## polar orthorhombic ZrO₂ (space group 29) with cation-site Pb at 6.25% and compensating O vacancies on 3.12% of the O sublattice, no applied stress, random alloy modelled by one Zr₃₀Pb₂O₆₂ SQS, single-domain, axis convention: 1 the longest axis, 3 parallel to P on the fluorite-referenced branch
DFT (PBEsol) results
remark: not checked against measurements
d33: -2.1 pm/V
d31: -2.5 pm/V
d32: -4.5 pm/V
d15: -3.1 pm/V
d24: 9.2 pm/V
film piezoelectric modulus d33,f under substrate clamping, along c: -4.37 pm/V

## polar orthorhombic ZrO₂ (space group 29) with cation-site Lu at 12.5% and compensating O vacancies on 3.12% of the O sublattice, no applied stress, random alloy modelled by one Zr₂₈Lu₄O₆₂ SQS, single-domain, axis convention: 1 the longest axis, 3 parallel to P on the fluorite-referenced branch
DFT (PBEsol) results
remark: not checked against measurements; uncertain, as one strain is very soft; functionals disagree widely
d33: -0.7 pm/V

## wurtzite Al₀.₇₅Sc₀.₂₅N with Ca on 6.25% of the cation sites and compensating vacancies on 2.08% of the N sites, zero stress, single Al₃₃Sc₁₂Ca₃N₄₇ SQS, monodomain state
r2SCAN+rVV10 results
remark: this method missed its lab check
d33: 20.0 pm/V
d31: -7.0 pm/V
d15: -3.4 pm/V
film piezoelectric modulus d33,f under substrate clamping, along c: 12.36 pm/V

## Pca2_1 HfO₂:La with 6.25% La on the cation sublattice and 1.56% compensating plus 1.56% uncompensated V_O on the O sublattice, no applied stress, random alloy modelled by one Hf₃₀La₂O₆₂ SQS, single-domain, axis convention: 1 the longest axis, 3 parallel to P on the fluorite-referenced branch
r2SCAN+rVV10 results
remark: not checked against measurements
d33: -2.6 pm/V
d31: -2.7 pm/V
d32: -2.3 pm/V
d15: -3.2 pm/V
d24: 6.0 pm/V
film piezoelectric modulus d33,f under substrate clamping, along c: -4.21 pm/V

## wurtzite ZnO with Li on 4.17% of the cation sites and Ga on 4.17% of the cation sites, stress-free, one quasi-random Zn44Li2Ga2O48 cell, single domain
DFT (LDA) results
remark: the same calculation in r2SCAN+rVV10 missed its lab check
d33: 11.8 pm/V
d31: -5.9 pm/V
d15: -13.7 pm/V
film piezoelectric modulus d33,f under substrate clamping, along c: 5.74 pm/V

## cation–anion codoped Pca2₁ ZrO₂ (Nb on 3.12% of cation sites, N on 1.56% of anion sites), no applied stress, random alloy modelled by one Zr₃₁NbO₆₃N SQS, single-domain, axis convention: 1 the longest axis, 3 parallel to P on the fluorite-referenced branch
DFT (r2SCAN) results
remark: not checked against measurements
d33: -1.7 pm/V
d31: -4.6 pm/V
d32: -3.2 pm/V
d15: -4.3 pm/V
d24: 9.2 pm/V
film piezoelectric modulus d33,f under substrate clamping, along c: -3.92 pm/V

## polar orthorhombic (Pca21) Hf0.5Zr0.5O2 with Al on 6.25% of the cation sites, Ge on 3.12% of the cation sites and compensating vacancies on 1.56% of the O sites, stress-free, one quasi-random Zr15Hf14Al2GeO63 cell, single domain, axis 1 the long one and 3 along the polarization as counted from fluorite
DFT (r2SCAN) results
remark: not checked against measurements; uncertain, as one strain is very soft
d33: -1.7 pm/V
d31: -7.1 pm/V
d32: -2.1 pm/V
d15: -7.9 pm/V
d24: 12.6 pm/V

## wurtzite Al₀.₇₅Sc₀.₂₅N carrying Ca on the cation sublattice at 2.08% site occupancy and O on the anion sublattice at 2.08% site occupancy, zero stress, single Al₃₅Sc₁₂CaN₄₇O SQS, monodomain state
DFT (LDA) results
remark: the same calculation in r2SCAN+rVV10 missed its lab check
d33: 20.6 pm/V
d31: -7.6 pm/V
d15: -3.3 pm/V
film piezoelectric modulus d33,f under substrate clamping, along c: 11.37 pm/V